Computed values

1. Ga$_{6}$Te$_{3}$Se$_{2}$S, sheet: DFT-LDA formation energy -0.40 eV/atom
2. PbTe (P63/mmc): r2SCAN meta-GGA formation energy -0.47 eV/atom [experiment: PbTe (Fm-3m): formation enthalpy -70.7 kJ/mol (298 K)]
3. Sn$_{2}$STe$_{2}$Se (P2/m): LAK (remark: doubtful: it includes the strain energy of another functional's geometry) formation energy -0.14 eV/atom
4. ZnHgCdSe$_{3}$ (P3m1): PET-OMat-S (machine-learned potential) formation energy -0.48 eV/atom
5. 1T-TiSe2 (P-3m1): DFT-LDA formation energy -1.18 eV/atom
6. CoIrSi$_{2}$ (P2$_{1}$): DFT (PBEsol) formation energy -0.67 eV/atom
7. InGaP2 (R-3m): DFT (PBE) formation energy 0.00 eV/atom
8. In$_{5}$AlPNAs$_{3}$Sb (P1): PET-MAD-S 1.6 (machine-learned potential) formation energy -0.27 eV/atom
9. W$_{3}$NbSe$_{4}$Te$_{4}$ (Pm): PET-OMat-S (machine-learned potential) (remark: doubtful: it includes the strain energy of another functional's geometry) formation energy -0.35 eV/atom
10. In4GaBAl2Sb8 (Cm): DFT (PBE) formation energy 0.03 eV/atom
11. Pb2HfSnO6 (Amm2): DFT (PBE) formation energy -1.99 eV/atom
12. NbNi2In (P4/mmm): PET-OMat-S (machine-learned potential) formation energy -0.13 eV/atom